HSE06 ΔSCF on r²SCAN+rVV10 geometries predicts that a surface O atom (bonded to 2 Hf; 1.0 Å below the adsorbate-free surface's top heavy atom) beside the adsorbed product of the step O-H* + O-Hf(NEtMe)3* → (O)2Hf(NEtMe)2* + HNEtMe (earlier: Hf(NEtMe)4 binds at O-H and loses NEtMe as HNEtMe) on amorphous HfO2 with 6.7 OH per nm² (coverage 0.84 per nm²) (remark: its lab check passed, but had no case like this; one small patch, and a learned potential made the glass; the product may have lower forms) has an O 1s BE (vs. E$_{vac}$ of the adsorbate-free surface, one-point calibration to experiment) of 533.82 eV and an O 1s binding energy shift relative to the substrate peak of -0.53 eV.